Compound  Symmetry  Theory  Shear modulus [GPa]  Young's modulus [GPa]
CsSrI₃  #63  DFT (r2SCAN)  6  16
perovskite CuSeO₃  -  r²SCAN+U+rVV10  44  110
NaCoH4  P4/mmm  DFT (r2SCAN)  31  78
Fe₁₃Pt₃  #38  DFT (r2SCAN)  64  173
VCrB2  P21/m  DFT (r2SCAN)  241  571
GeV₄O₈  #216  DFT (r2SCAN)  68  174
CsCuHfS₃  #62  DFT (r2SCAN)  24  61
Ni₃Pt₄  #139  DFT (r2SCAN)  97  256
Mn₄Fe₄C  #139  DFT (r2SCAN)  77.1  201
ilmenite AgBiO₃  -  r²SCAN+rVV10  14  41
V₃Fe₄Ga  #229  DFT (r2SCAN)  74  186
ZnTi₂Se₄  #227  DFT (r2SCAN)  32  84